Q: What does LDA give for InGaAl2P4 [Pm] (1 + 1 superlattice)?
A: The mean separation ⟨d⟩ between gallium and its 4 closest neighbors is 2.370 angstrom and the mean separation ⟨d⟩ between indium and its 4 closest neighbors is 2.491 angstrom.

Task: estimate the PBEsol result for monoclinic gallium aluminum oxide (GaAlO₃) [Cm].
Answer: mean separation ⟨d⟩ between gallium and its 4 closest neighbors 1.899 angstrom

Q: What does PBEsol give for InGaAl2O6 [Pm] (2 + 2 superlattice)?
A: The mean separation ⟨d⟩ between gallium and its 4 closest neighbors is 1.915 angstrom and the mean separation ⟨d⟩ between indium and its 4 closest neighbors is 2.049 angstrom.

Q: What does PBEsol give for monoclinic Al₃Ga₃P₂As₂Sb₂ [Pm] (superlattice with 1/1 periodicity)?
A: The mean separation ⟨d⟩ between gallium and its 4 closest neighbors is 2.496 angstrom and the mean separation ⟨d⟩ between aluminum and its 4 closest neighbors is 2.498 angstrom.